| Compound | Case | Theory | Remark | Piezoelectrically stiffened longitudinal sound velocity along the c axis [km s⁻¹] |
|---|---|---|---|---|
| wz-ZnO with a cation-site Be concentration of 25% | (0001)-oriented film at 0% biaxial strain, single Zn36Be12O48 special quasirandom structure | PBEsol | not checked against measurements | 6.89 |
| wurtzite GaN alloyed with Zn and Mo at 6.25% and 2.08% of the cation sites, respectively | fully relaxed, single Ga44Zn3MoN48 SQS | r2SCAN | not checked against measurements | 7.84 |
| wurtzite Ga0.75Sc0.25N with In on 16.7% of the cation sites | stress-free, one quasi-random Ga28Sc12In8N48 cell | r2SCAN | not checked against measurements | 6.93 |